At the EAM (force field) level, CoAg2Al3 (P3m1) (remark: doubtful: it relaxed to a cell whose proportions differ from the given one's by over 8%) shows a V/N of 15.8 Å³/atom.

At the DFT-PBE level, EuPbTe2 (R-3m) ([0001] axis strained uniaxially by +0.8%) shows an average transverse strain of -0.276 %.

At the DFT (LDA) level, a freestanding sheet of NbReS4 (+0.8% in-plane biaxial strain) shows a valence band maximum below the vacuum level of 5.92 eV.

According to DFT (LDA), Ga4TeSe3 (P3m1) (+0.75% uniaxial strain along [11-20]) has a strain energy of 0.359 meV per atom and a uniaxial stress σ (positive in tension) of 0.623 GPa.

According to PET-OMAD-S (machine-learned potential), Ag5PdSn2 (Pmm2) has a formation energy per atom of -0.13 eV/atom.

According to DFT-PBE, NiAuIn2 (P2/m) (under biaxial strain of -1.5% in the (100) plane) has a V/N of 20.2 Å³/atom.

At the revPBE level, Na2TaNbS6 (Fm-3m) (remark: doubtful: it includes the strain energy of another functional's geometry) shows a formation energy per atom of -0.80 eV/atom.

According to DFT-PBE, WMo3N4 (P2/m) (+3% [010] uniaxial strain, lateral dimensions fixed) has a mean nearest-neighbor separation of 2.190 Å, a shortest W–neighbor distance in the first coordination shell of 2.182 Å and a maximum first-shell W–neighbour separation r_max of 2.191 Å.

According to PBE+D3(BJ), SnSSe (P21/m) has a formation energy per atom of -0.44 eV/atom.

At the GFN1-xTB (tight binding) level, CSi3 (P-4m2) (under 6 GPa) shows a lowest ω_opt(Γ) (< 0 if imaginary) of 169.4 cm^-1.

At the DFT-PBEsol level, InBAsP (Pmn21) (under biaxial strain of -2.4% in the (001) plane) shows a unit cell dimension a of 3.602 Å, a cell length b of 7.415 Å, a unit-cell edge length c of 5.430 Å, a mass density of 5.301 g/cm³, a mean nearest-neighbor separation of 2.113 Å and a shortest In–neighbor distance in the first coordination shell of 2.475 Å.

At the r2SCAN+rVV10 level, GaBN2 (P-62m) (at 0.5 GPa) shows an average electron effective mass of 0.39 m_e.

According to PET-MAD-S 1.6+D3(BJ) (machine-learned potential), ScGaN2 (P4/mmm) (+1.6% [110] uniaxial strain, lateral dimensions fixed) has a strain energy of 3.132 meV per atom and a uniaxial stress σ (positive in tension) of 5.796 GPa.

At the DFT-PBEsol level, SnSi5C6 (P3m1) (+4.5% uniaxial strain along [0001]) shows a calculated minimum direct energy gap of 1.571 eV.

At the MACE-MPA-0 (machine-learned potential) level, Pb2ZrSnO6 (Fm-3m) shows a V/N of 14.4 Å³/atom.

According to r2SCAN+rVV10, CoNi2Cu (R3m) (+2.4% uniaxial strain along [11-20]) has a magnetization M of 0.79 μ_B/atom.

According to DFT-PBEsol, Ti5NiBSi2 (Amm2) has a maximum first-shell B–neighbour separation r_max of 2.469 Å.

According to PW91, Ag6GaBi (Pmm2) (-2.25% biaxial strain in the (001) plane) has a calculated band-gap energy of 0.00 eV.

At the DFT-PBEsol level, NaLaMn2O6 (P4/mmm) (magnetic ordering: ferromagnetic) shows a magnetization M of 0.60 μ_B/atom.

At the rev-vdW-DF2 level, Nb5MoN6 (Amm2) ([010] axis strained uniaxially by +1%) shows a calculated band-gap energy of 0.00 eV.

According to DFT (LDA), Sc2InGaO6 (R-3) (R-3 ordered phase, 0% dissimilar pairs) has a calculated band-gap energy of 3.74 eV.

At the DFT-PBEsol level, costibite cobalt antimony sulfide (Pmn21) (under biaxial strain of -3% in the (100) plane) shows a maximum first-shell Sb–neighbour separation r_max of 2.511 Å and a strain along the (100) plane normal of 2.332 %.

According to DFT (LDA), HgPb3STe3 (Pmm2) (remark: doubtful: the gap is so narrow that the bands may be inverted) has a hole effective mass mh* harmonically averaged over directions of 0.073 m_e.

According to MACE-MPA-0 (machine-learned potential), copper indium oxide (P3m1) (under biaxial strain of -1.5% in the (0001) plane) has a strain energy of 4.044 meV per atom and an average in-plane stress (tensile positive) of -3.019 GPa.

At the DFT-PBEsol level, Mo4S7Se (Cm) shows a calculated minimum direct energy gap of 1.347 eV.

According to DFT-PBEsol, NiMoSi (P-62m) (under 3 GPa) has a unit cell dimension a of 7.041 Å, a unit-cell edge length c of 2.653 Å, a mass density of 7.990 g/cm³, a mean nearest-neighbor separation of 2.516 Å and an average distance from the Ni site to its 13 nearest neighbors of 2.663 Å.

According to SCC-DFTB (tight binding), R8 silicon (under 7.5 GPa) has a lowest ω_opt(Γ) (< 0 if imaginary) of 126.5 cm^-1.

At the SevenNet-l3i5 (machine-learned potential) level, Tl2AgTiF6 (Fm-3m) shows a formation energy per atom of -2.30 eV/atom.

At the DFT-PBEsol level, Ba3HfZr2O9 (Cmmm) (under biaxial strain of +3% in the (001) plane) shows a unit cell dimension a of 6.087 Å, a cell length b of 18.26 Å, a unit-cell edge length c of 4.121 Å, a mass density of 6.649 g/cm³, a mean nearest-neighbor separation of 2.275 Å and a shortest O–neighbor distance in the first coordination shell of 2.060 Å.

At the PET-MAD-S 1.6 (machine-learned potential) level, Au6SnGe (Pmm2) (-2.4% biaxial strain in the (001) plane, other dimensions held) (remark: doubtful: it relaxed to a cell whose proportions differ from the given one's by over 8%) shows a strain energy of 19.21 meV per atom and an average in-plane stress (tensile positive) of -7.380 GPa.

According to DFT-PBE, SnS2 (Fd-3m) (+2.25% biaxial strain in the (001) plane, other dimensions held) has a mean nearest-neighbor separation of 2.605 Å, a shortest Sn–neighbor distance in the first coordination shell of 2.605 Å and a maximum first-shell Sn–neighbour separation r_max of 2.629 Å.

According to MACE-MPA-0 (machine-learned potential), Ti3TaSi4 (Pmmm) ([001] axis strained uniaxially by -2.4%) has a V/N of 14.8 Å³/atom.